r²SCAN+rVV10//rev-vdW-DF2 run on RuO(cymene) adsorbed on Ru(10-11), cymene: p-cymene (remark: the same calculation in rev-vdW-DF2 missed its lab check; an adsorbate's ring lies on the surface, and has nearly left its metal) finished: reaction energy to form it from solid ruthenium and gaseous CH4, H2O and H2 = 7.09 eV